Simulation summary

compound & symmetry & theory & result \\
\hline
Ca3InN3 & P63/m & DFT-r2SCAN & mean Bader basin volume (Ca) 13.4 Å³; mean Bader basin volume (In) 19.9 Å³; mean Bader basin volume (N) 20.1 Å³ \\
Li$_3$Ni$_2$F$_7$ & Cmc2$_1$ & r²SCAN+U & mean Bader basin volume (Li) 3.1 Å³; mean Bader basin volume (Ni) 8.6 Å³; mean Bader basin volume (F) 13.1 Å³ \\
K$_4$Sr$_2$TiAs$_4$ & Cc & r²SCAN+rVV10 & mean Bader basin volume (K) 23.6 Å³; mean Bader basin volume (Sr) 22.0 Å³; mean Bader basin volume (Ti) 11.9 Å³; mean Bader basin volume (As) 47.6 Å³ \\
C$_5$H$_8$F$_4$N$_2$O & C2/c & r²SCAN+rVV10 & mean Bader basin volume (C) 7.3 Å³; mean Bader basin volume (H) 5.7 Å³; mean Bader basin volume (O) 13.7 Å³; mean Bader basin volume (N) 9.3 Å³; mean Bader basin volume (F) 13.7 Å³ \\
LaCuPBr & R-3m & r²SCAN+rVV10 & mean Bader basin volume (La) 21.3 Å³; mean Bader basin volume (Cu) 14.2 Å³; mean Bader basin volume (P) 23.0 Å³; mean Bader basin volume (Br) 37.8 Å³ \\
Co$_2$Rh$_3$ & C2/m & DFT-r2SCAN & mean Bader basin volume (Co) 10.4 Å³; mean Bader basin volume (Rh) 14.5 Å³ \\
ordered Ni$_3$Sn$_{0.25}$Ge$_{0.75}$ & P4/mmm & DFT-r2SCAN & mean Bader basin volume (Ni) 10.9 Å³; mean Bader basin volume (Sn) 14.4 Å³; mean Bader basin volume (Ge) 12.4 Å³ \\
Ni$_6$In$_2$C & P4/mmm & DFT-r2SCAN & mean Bader basin volume (Ni) 11.6 Å³; mean Bader basin volume (In) 14.9 Å³; mean Bader basin volume (C) 8.0 Å³ \\
Ba$_2$Mg$_2$B$_2$TeO$_{10}$ & Cmce & DFT-r2SCAN & mean Bader basin volume (Ba) 22.3 Å³; mean Bader basin volume (Mg) 4.8 Å³; mean Bader basin volume (B) 1.6 Å³; mean Bader basin volume (Te) 8.5 Å³; mean Bader basin volume (O) 14.3 Å³ \\
Zr12IrIn3 & P4/mmm & DFT-r2SCAN & mean Bader basin volume (Zr) 19.3 Å³; mean Bader basin volume (Ir) 28.9 Å³; mean Bader basin volume (In) 29.0 Å³ \\
LaMgSn$_2$ & P4/mmm & DFT-r2SCAN & mean Bader basin volume (La) 24.0 Å³; mean Bader basin volume (Mg) 10.3 Å³; mean Bader basin volume (Sn) 36.8 Å³ \\
Sc4CoIr & C2/c & DFT-r2SCAN & mean Bader basin volume (Sc) 13.3 Å³; mean Bader basin volume (Co) 25.4 Å³; mean Bader basin volume (Ir) 39.4 Å³ \\
C$_4$H$_{14}$CdCl$_2$N$_2$O$_5$S & P2$_1$ & r²SCAN+rVV10 & mean Bader basin volume (N) 10.8 Å³; mean Bader basin volume (H) 4.3 Å³; mean Bader basin volume (Cd) 15.3 Å³; mean Bader basin volume (C) 7.7 Å³; mean Bader basin volume (O) 17.0 Å³; mean Bader basin volume (S) 3.5 Å³ \\
Mg$_2$Pd$_4$Cu$_2$B & I4/mmm & DFT-r2SCAN & mean Bader basin volume (Mg) 5.6 Å³; mean Bader basin volume (Pd) 19.6 Å³; mean Bader basin volume (Cu) 13.8 Å³; mean Bader basin volume (B) 6.6 Å³ \\
Sb(SO$_4$)(OH)·H$_2$O & P2$_1$/c & r²SCAN+rVV10 & mean Bader basin volume (Sb) 16.8 Å³; mean Bader basin volume (H) 1.6 Å³; mean Bader basin volume (S) 3.5 Å³; mean Bader basin volume (O) 15.2 Å³ \\
Ti$_2$CrPt$_2$CuAl$_2$ & P$\bar{4}$m2 & DFT-r2SCAN & mean Bader basin volume (Ti) 9.4 Å³; mean Bader basin volume (Cr) 14.0 Å³; mean Bader basin volume (Pt) 26.0 Å³; mean Bader basin volume (Cu) 14.8 Å³; mean Bader basin volume (Al) 6.7 Å³ \\
Y$_2$AuGa$_7$ & P4mm & DFT-r2SCAN & mean Bader basin volume (Y) 17.2 Å³; mean Bader basin volume (Au) 26.4 Å³; mean Bader basin volume (Ga) 18.7 Å³ \\
La$_6$AuS$_5$ & C2/m & r²SCAN+rVV10 & mean Bader basin volume (La) 22.7 Å³; mean Bader basin volume (Au) 35.5 Å³; mean Bader basin volume (S) 28.2 Å³ \\
ScMg$_2$Ag$_2$ & Cmmm & DFT-r2SCAN & mean Bader basin volume (Sc) 11.8 Å³; mean Bader basin volume (Mg) 14.2 Å³; mean Bader basin volume (Ag) 31.8 Å³ \\
Rb2NbBr6 & I4/mmm & r²SCAN+rVV10 & mean Bader basin volume (Rb) 28.7 Å³; mean Bader basin volume (Nb) 13.2 Å³; mean Bader basin volume (Br) 36.5 Å³ \\
Ca$_4$La$_2$Sb$_3$O$_2$ & I4/mmm & r²SCAN+rVV10 & mean Bader basin volume (Ca) 13.8 Å³; mean Bader basin volume (La) 24.8 Å³; mean Bader basin volume (Sb) 48.5 Å³; mean Bader basin volume (O) 16.8 Å³ \\
NbW2Cr & F-43m & DFT-r2SCAN & mean Bader basin volume (Nb) 13.8 Å³; mean Bader basin volume (W) 17.8 Å³; mean Bader basin volume (Cr) 11.9 Å³ \\
V$_2$Te$_2$O$_9$ & P2$_1$/c & DFT-r2SCAN & mean Bader basin volume (V) 6.9 Å³; mean Bader basin volume (Te) 16.8 Å³; mean Bader basin volume (O) 14.1 Å³ \\
K$_2$LaNpTe$_4$ & P2/m & r²SCAN+rVV10 & mean Bader basin volume (K) 22.5 Å³; mean Bader basin volume (La) 23.7 Å³; mean Bader basin volume (Np) 24.4 Å³; mean Bader basin volume (Te) 51.9 Å³ \\
Ac$_3$Mg$_2$VO$_9$ & P$\bar{3}$m1 & DFT-r2SCAN & mean Bader basin volume (Mg) 4.2 Å³; mean Bader basin volume (Ac) 20.0 Å³; mean Bader basin volume (V) 6.0 Å³; mean Bader basin volume (O) 12.4 Å³ \\
C$_3$H$_9$N$_9$O$_2$ & P2$_1$ & r²SCAN+rVV10 & mean Bader basin volume (C) 6.2 Å³; mean Bader basin volume (H) 3.6 Å³; mean Bader basin volume (O) 15.2 Å³; mean Bader basin volume (N) 12.9 Å³ \\
BiOF & Pbcm & DFT-r2SCAN & mean Bader basin volume (Bi) 18.1 Å³; mean Bader basin volume (O) 11.3 Å³; mean Bader basin volume (F) 14.9 Å³ \\
LiCoS$_4$ & P2$_1$/c & DFT-r2SCAN & mean Bader basin volume (Li) 3.4 Å³; mean Bader basin volume (Co) 9.5 Å³; mean Bader basin volume (S) 20.5 Å³ \\
Se & C2/m & r²SCAN+rVV10 & mean Bader basin volume (Se) 25.5 Å³ \\
Ca$_2$PtIn & P4/mmm & DFT-r2SCAN & mean Bader basin volume (Ca) 14.0 Å³; mean Bader basin volume (Pt) 32.5 Å³; mean Bader basin volume (In) 37.3 Å³ \\
CeSc2WO8 & Cmmm & DFT-r2SCAN & mean Bader basin volume (Ce) 15.7 Å³; mean Bader basin volume (Sc) 8.6 Å³; mean Bader basin volume (W) 8.6 Å³; mean Bader basin volume (O) 13.8 Å³ \\
CaScPd$_2$Al$_4$ & Amm2 & DFT-r2SCAN & mean Bader basin volume (Ca) 13.0 Å³; mean Bader basin volume (Sc) 12.5 Å³; mean Bader basin volume (Pd) 31.8 Å³; mean Bader basin volume (Al) 14.4 Å³ \\